Computed values

| Crystal | Space group | Theory | Result |
|---|---|---|---|
| CaNi$_{4}$Cu$_{8}$ | I4/mmm | DFT (r2SCAN) | Fermi-level DOS projected onto Ca 3d orbitals (per eV per Ca atom) 0.14; Fermi-level DOS projected onto Ni 3d orbitals (per eV per Ni atom) 0.93; Fermi-level DOS projected onto Cu 3d orbitals (per eV per Cu atom) 0.13 |
| Sc$_{3}$Zr$_{3}$IrTe$_{2}$ | P-62m | DFT (r2SCAN) | ΔH$_{f}$ -0.9 eV per atom |
| Ag$_{2}$MnSnS$_{4}$ | I-4 | DFT (r2SCAN) | B/G 4.07; longitudinal wave speed c$_{L}$ 4.09 km/s; transverse speed of sound 1.76 km/s; mean acoustic wave velocity 1.99 km/s; Debye temperature T$_{D}$ 207 K; minimal lattice thermal conductivity (k$_{min}$) 0.52 W m-1 K-1 |
| SiBrCl | Cc | r2SCAN+rVV10 | theoretical min. direct gap 2.05 eV |
| Tl3V5O14 | P31m | DFT (r2SCAN) | rate of change of the band gap with pressure -146 meV/GPa; theoretical derivative of the band gap with respect to ln V 3.80 eV; theoretical volume deformation potential of the minimum direct band gap 3.64 eV; bulk modulus B 26.0 GPa |
| La$_{6}$PtS$_{5}$ | C2/m | r2SCAN+rVV10 | density of electronic states at ε$_{F}$ 0.42 per eV per atom |
| K$_{2}$NaTlO$_{3}$ | P2$_{1}$/c | DFT (r2SCAN) | mean K Bader volume 20.9 Å³; mean Na Bader volume 8.9 Å³; mean Tl Bader volume 21.7 Å³; mean O Bader volume 19.4 Å³ |
| Bi5Al3Cl12 | R-3c | r2SCAN+rVV10 | mean Bi Bader volume 34.1 Å³; mean Al Bader volume 4.5 Å³; mean Cl Bader volume 32.6 Å³ |
| K$_{2}$Tl$_{2}$CrCl$_{6}$ | C2/m | r2SCAN+U+rVV10 shifted to the HSE06 gap | principal refractive index at 589 nm (14° from a) 1.76; n$_{b}$(589 nm) 1.80; n (λ = 589 nm, E at 33° to c) 1.80 |
| CuTaF$_{6}$ | I4/m | r2SCAN shifted to the HSE06 gap | photon energy at which the direct absorption coefficient reaches 1 μm⁻¹ 2.87 eV; theoretical absorption onset energy minus bandgap 0.00 eV; photon energy at which the direct absorption coefficient reaches 10 μm⁻¹ 2.87 eV; absorption coefficient at 589 nm from direct transitions 0.00 per μm; theoretical maximum power conversion efficiency of a 0.5 μm thick solar cell from direct absorption 5.4 % |
| Tl$_{3}$BiCl$_{6}$ | P4$_{2}$/m | r2SCAN+rVV10 | energy above hull (E$_{hull}$) 11 meV per atom; cohesive energy (E$_{coh}$) 3.00 eV per atom; ρ 5.92 g/cc; E$_{form}$ (SOC) -1.153 eV per atom |
| Y$_{5}$AsSe$_{5}$ | C2/m | r2SCAN+rVV10 | interband imaginary permittivity ε″ at 0.5 eV 1.7; interband imaginary permittivity ε″ at 0.75 eV 4.9; interband imaginary permittivity ε″ at 1 eV 8.1; interband imaginary permittivity ε″ at 1.25 eV 3.4; interband imaginary permittivity ε″ at 1.5 eV 1.7; interband imaginary permittivity ε″ at 2 eV 0.70 |